First-principles data

gamma-TeO2 (space group P212121), +1% uniaxial strain along [001]; r2SCAN; me* 0.67 mₑ
NaSrHgBi (space group F-43m), -4.5% biaxial strain parallel to (001), zero out-of-plane strain; HSE06; me* 0.22 mₑ
CsNaMg2P2 (space group P4mm); mTASK; me* 0.47 mₑ
KLaTe4 (space group P4/nbm); r2SCAN; me* 0.46 mₑ
KHI2 (space group R-3m); AM05; me* 0.48 mₑ
Nb2Rh2GaBi (space group I-42d); r2SCAN (remark: doubtful); me* 0.25 mₑ
In3Al2B3P8 (space group P222); LDA; me* 0.60 mₑ
CsSbTe2 (space group R3m), +2.4% shear deformation between [0001] and [11-20]; r2SCAN; me* 0.16 mₑ
LiYbSe2 (space group R-3m); HSE06; me* 0.40 mₑ
C13H10N4Se5 (space group C2); LDA (remark: doubtful); me* 2.66 mₑ
PbFCl-type lanthanum fluorosulfide, -0.5% biaxial strain parallel to (001); mBJ; me* 0.79 mₑ
LaGaN2 (space group P3121), under uniaxial strain of -1.2% in the [0001] direction; r2SCAN; me* 1.01 mₑ